First-principles data

Formula, Symmetry, Case, Theory, Remark, Substitution energy E_sub [eV]
CaCuBN, P4/nmm, "Cd-on-Ca substitution (CdCa), 1 in 8", hybrid DFT (HSE06), -, 3.67
HfZr3Pd2, P4mm, "Pt substituting for Pd (next to 8 Zr), 1 in 8", DFT (PBEsol), -, -0.74
KCNSe, P2_1/c, "Cs-on-K substitution (CsK), 1 in 8", DFT (PBEsol), doubtful: the cell isn't fully relaxed, -0.10
SrMn2Sb2, P-3m1, "Ge substituting for Sb, 1 in 12", PET-OMat-S (machine-learned potential), -, 0.43
MoPt6Pd, P4/mmm, "Ga substituting for Pt (next to 4 Pd and 8 Pt), 1 in 24", PET-MAD-S 1.6 (machine-learned potential), -, -1.24
Hf2Nb2TiC5, R3m, "Ta-on-Ti substitution (TaTi), 1 in 4", DFT (PBEsol), -, 0.13
Nb3B2, P4/mbm, "Y substituting for Nb (6-fold site), 1 in 18", DFT (r2SCAN), -, 2.51
GeBi4Te7, P-3m1, "Hg-on-Bi substitution (HgBi) (site 1 of 2), 1 in 12", hybrid DFT (HSE06), doubtful: it includes the strain energy of another functional's geometry, 0.83
MoSi2-type Ti2Pd, I4/mmm, "Mo-on-Ti substitution (MoTi), 1 in 18", r2SCAN+SOC, doubtful, 1.09
Pt5Cu3, P1, "Zn-on-Pt substitution (ZnPt) (site 4 of 5), 1 in 15", PET-OMat-S (machine-learned potential), -, -0.87
ordered AlP0.75As0.25, P-4m2, "Ga-on-Al substitution (GaAl) (next to 4 P), 1 in 16", MACE-MPA-0 (machine-learned potential), -, 0.44
Ag4TeO4S, P213, "Au substituting for Ag (6-fold site), 1 in 16", DFT-LDA, doubtful: it includes the strain energy of another functional's geometry, 0.35
Pd2InS3, P-3m1, "Sn substituting for In, 1 in 6", SevenNet-l3i5 (machine-learned potential), -, 0.08
LiNbO3-type MgTiO3, -, "Ge-on-Ti substitution (GeTi), 1 in 8", PET-OMat-S+D3(BJ) (machine-learned potential), -, 4.21
Ca5Pb3, P6_3/mcm, "Ga-on-Pb substitution (GaPb), 1 in 12", PET-OMat-S (machine-learned potential), -, 0.60
NaAsS2, Cc, "P-on-S substitution (PS) (4-fold site), 1 in 16", PET-OMat-S (machine-learned potential), -, 1.58
Ti3VC2P2, P3m1, "Nb-on-vanadium substitution (Nb_V), 1 in 4", BEEF-vdW, doubtful: it includes the strain energy of another functional's geometry, -0.17
Cs2Sb2Al2O7, P-3m1, "Rb substituting for Cs, 1 in 6", r2SCAN+rVV10, -, 0.05
Bi2Al4O9, Pbam, "Zn-on-Bi substitution (ZnBi), 1 in 4", WC, doubtful: it includes the strain energy of another functional's geometry, 1.68
In3GaSe3S, -, "Pb-on-Ga substitution (PbGa) in a sheet, 1 in 4", PET-OMat-S (machine-learned potential), -, 1.04
Zr5Rh2Pt, Fmmm, "Ag-on-Rh substitution (AgRh), 1 in 8", SOGGA11, doubtful: it includes the strain energy of another functional's geometry, 1.95
ordered In0.875Ga0.125Te, C2, "Cd-on-In substitution (CdIn) (site 5 of 5), 1 in 14", SOGGA, -, -0.05
Mg2SnSiAs4, I-4, "Ga substituting for Mg (site 2 of 2), 1 in 10", AM05, doubtful: it includes the strain energy of another functional's geometry, 1.30
Y2Ru2BSi2, C2/m, "Cl-on-B substitution (ClB), 1 in 4", DFT (r2SCAN), -, 1.01